rock-salt HfN in Fm-3m, +3% uniaxial strain along [001], other dimensions held; GGA-PBEsol; average nearest-neighbor distance 2.251 Å; smallest first-neighbour distance of nitrogen 2.251 Å; distance from nitrogen to the furthest atom in its first coordination sphere 2.318 Å